According to r2SCAN+rVV10, the reaction [C4H9S]* + WOCl4 → Cl* + [C4H9S]WOCl3* at a full inhibitor layer of butanethiol (bound by BuSH → C4H9S* + ½ H2; 5.6 per nm²), less one molecule per cell, on bare TiN(100) (1.78 nm² cell) (remark: other bonds change too; the reference layer relaxed to a lower form) has a reacting W···S separation at the transition state of 2.32 angstrom, a reacting Cl···Ti separation at the transition state of 2.36 angstrom and a reacting W···Cl separation at the transition state of 3.21 angstrom.